DFT results

formula & space group & case & method & remark & result \\
\hline
unsupported (001) nanosheet comprising 12 cationic layers of orthorhombic Pca21-ZrO$_2$ & - & P along c, 1 F⁻ adsorbed on the P+ surface and 1 F substituting for O on the P− surface per 27 Å² & r²SCAN+rVV10 & not checked against measurements & average cation Bader charge in cation layer 7 (counted from the positive polar surface) 2.68 e; average cation Bader charge in cation layer 8 (counted from the positive polar surface) 2.68 e; average cation Bader charge in cation layer 9 (counted from the positive polar surface) 2.68 e; average cation Bader charge in cation layer 10 (counted from the positive polar surface) 2.68 e; average cation Bader charge in cation layer 11 (counted from the positive polar surface) 2.68 e; average cation Bader charge in cation layer 12 (counted from the positive polar surface) 2.65 e \\
splitting of adsorbed CN into adsorbed carbon and nitrogen atoms on the molybdenum (110) surface already carrying 10.7 oxygen atoms per square nanometer & - & periodic surface cell of 1.12 square nanometres & harmonic transition-state theory on rev-vdW-DF2 & this method missed its lab check on clean surfaces' barriers; the layer has a lower arrangement that the search missed; the barrier may be far too high, as the path may not begin at the reactant's lowest pose; the surface itself rearranges; the layer rearranges into a higher form than its reference, and a lower one may exist & 200 °C forward rate constant, log10(k/s⁻¹) -1.4; 300 °C forward rate constant, log10(k/s⁻¹) 1.1; 400 °C forward rate constant, log10(k/s⁻¹) 2.8 \\
Si & - & substitutional Gd dopant & r2SCAN & may be far off, from a poor partition & Bader charge of the Gd atom in charge state +1 1.43 e; Bader charge of the Gd atom in charge state 0 1.46 e; Bader charge of the Gd atom in charge state -1 1.48 e \\
gas-phase dissociation AlH(vinyl) → Al(vinyl) + H & - & - & r²SCAN-D4//ωB97X-D3(BJ) & not checked against measurements & BDE(0 K) 2.20 eV \\
isolated neutral Te–Ba atom pair & - & ΔE = E$_{pair}$ − ΣE_atom, lowest electronic state identified & scalar-relativistic LDA & not checked against measurements & potential energy of interaction with the atoms 0.35 Å apart 10279.6 eV; potential energy of interaction with the atoms 0.4 Å apart 7160.1 eV; potential energy of interaction with the atoms 0.45 Å apart 5125.1 eV; potential energy of interaction with the atoms 0.5 Å apart 3755.9 eV; potential energy of interaction with the atoms 0.6 Å apart 2064.9 eV; potential energy of interaction with the atoms 0.7 Å apart 1239.9 eV \\
F-transfer step from adsorbed CF$_2$ to the Co(0001) surface, CF$_2$* → CF* + F* & - & - & rev-vdW-DF2 & this method missed its lab check & activation energy from the adsorbed reactant 0.20 eV \\
the gas-phase reaction [WOF4]2 → 2 WOF4 & - & - & ωB97M-V//PBE0-D3(BJ) & not checked against measurements & ΔH$_{diss}$(298 K) 62.0 kJ mol⁻¹; Gibbs energy change on reaction at 298 K and 1 bar 11 kJ mol⁻¹; Gibbs energy change on reaction at 500 K and 1 bar -26 kJ mol⁻¹; Gibbs energy change on reaction at 700 K and 1 bar -62 kJ mol⁻¹ \\
RuSi & Pm-3m & (110) surface & RPBE//rev-vdW-DF2 & not checked against measurements & E$_{surf}$ 1.4 J m⁻² \\
reaction Al(EtCp)* → Al* + (EtCp)* on Al/Ir-terminated IrAl(110) & - & - & harmonic transition-state theory on RPBE//rev-vdW-DF2 & the saddle has no imaginary mode on a rigid slab & 200 °C forward rate constant, log10(k/s⁻¹) -6.0; 300 °C forward rate constant, log10(k/s⁻¹) -2.8; 400 °C forward rate constant, log10(k/s⁻¹) -0.6; 300 °C reverse rate constant per site at unit coverages, log10(k/s⁻¹) 7.8; common logarithm of the reaction probability per molecule striking the surface from the gas at 300 °C 0.0 \\
Mg on Ta's site in amorphous Ru50Ta50 & - & mean over sites & r2SCAN & not checked against measurements; a learned potential made the glass; only 2 sites gave a value; sites were chosen for an easy hop of the host's atom & energy gained on bringing a Ta vacancy from far away to a neighbouring site 0.08 eV; jump barrier into an adjacent tantalum vacancy 0.21 eV \\
formation of CH$_2$CC* and CH* from CH$_2$C(C)CH* on ruthenium (0001) precovered with CN at an areal density of 3.9 × 10¹⁴ cm⁻² & - & periodic surface cell of 1.02 square nanometres & harmonic transition-state theory on optB88-vdW//rev-vdW-DF2 & the same calculation in rev-vdW-DF2 missed its lab check on clean surfaces' barriers; the layer rearranges into a higher form than its reference, and a lower one may exist & 300 °C reverse rate constant per site at unit coverages, log10(k/s⁻¹) 4.3 \\
anatase TiO2 with 2 Ga for Ti and 1 O vacancy in 16 formula units & - & lowest arrangement found, stress-free, space group P2/m, the ideal anatase cell's axes a ≤ b, single domain at 0 K and fixed strain & PBEsol & the same calculation in r2SCAN+rVV10 missed its lab check & relative permittivity ε$_r$ in the b direction from the D–E chord between ±1 MV/cm 55.3; field-induced polarization along b at 1 MV/cm 4.80 μC cm⁻²; b-axis energy storage density (ESD) at 1 MV/cm 2.38 J/cm³ \\
gas-phase reaction Al(C2H5)Cl2 → Al(CH2)Cl2 + CH3 & - & - & a collision-limit estimate on CCSD(T)//PBE0-D3(BJ) with Lindemann falloff & not checked against measurements & log10 of the upper-bound first-order rate constant (s⁻¹) at 300 °C under 100 Pa of N$_2$ -12.7 \\
polar Pca2₁ Hf$_{0.5}$Zr$_{0.5}$O$_2$ containing Al on 6.25% of cation sites together with compensating O-site vacancies on 1.56% of O sites & - & epitaxially strained to the (001) plane of the polar phase at -3% biaxial strain, in its own lowest-energy orientation, single Hf$_{15}$Zr$_{15}$Al$_2$O$_{63}$ SQS & PBEsol & not checked against measurements & total energy relative to the ferroelectric orthorhombic (Pca2_1) film -54.4 meV per formula unit \\
YMg4Cu & Cmmm & r2SCAN structure, axes c < a < b & LAK + Boltzmann transport with a constant mean free path & not checked against measurements & transverse Lorentz-force magnetoresistance Δρ/ρ (mean over three axes, B × MFP = 100 T nm) 8.0 %; transverse Lorentz-force magnetoresistance Δρ/ρ (mean over three axes, B × MFP = 1000 T nm) 100 %; orbital Δρ/ρ (B ∥ I, three-axis average, Bℓ = 100 T nm) 4.2 %; orbital Δρ/ρ (B ∥ I, three-axis average, Bℓ = 1000 T nm) 37 % \\
SiFI2 on tetragonal WSi2(112) with Si termination & - & - & RPBE//rev-vdW-DF2 & the same calculation in rev-vdW-DF2 missed its lab check; the surface itself rearranges; some starts fell apart, so it may be short-lived & energy of formation from HF(g), SiH$_4$(g), HI(g) and H$_2$(g) -2.74 eV \\